At the r²SCAN level, the (010) surface plane of Al2Se3 (aluminum selenide) (space group Cc) (13.4 Å thick) shows a mean nearest-neighbour distance of 2.355 angstrom, a height difference between the highest and lowest nuclei in the film of 13.31 angstrom and a min. internuclear distance of 2.292 angstrom. According to r²SCAN, ordered Ge0.0625Si0.9375 (space group Amm2) has a computed width of the largest electronic gap close to EF of 0.762 eV and a computed E_LUMO − E_HOMO of 0.762 eV. At the PBEsol level, the (001) surface plane of ordered Ge0.25Si0.75 (space group P2/m) (H-terminated 20.3 Å slab) shows an ionization potential of 4.3 eV. At the PBE level, a Pb atom occupying a Ga lattice site (next to 1 As and 3 Sb) in Ga5PAs2Sb2 (space group Imm2) (20% Pb doping) shows a computed E_LUMO − E_HOMO of 0.000 eV. According to rSCAN, the (100) surface of TaNO (space group C2/m) (12.4 Å film) (remark: doubtful: it includes the strain energy of another functional's geometry) has an E_surf of 1.1 J m-2. At the HSE06 level, a neutral native O interstitial in high-temperature tetragonal niobium oxyphosphate (periodic cell with 28 atoms) shows a computed width of the largest electronic gap close to EF of 3.651 eV and a computed E_LUMO − E_HOMO of 3.651 eV. In experiments on GaAs (F-43m), the formation enthalpy is -71 kJ/mol (298 K). At the PBE level, wurtzite gallium arsenide (remark: doubtful: it includes the strain energy of another functional's geometry) shows a ΔHf of -0.3 eV atom⁻¹. At the EAM (force field) level, AuCoZr4 (space group I422) shows a volume of 21 Å³/atom.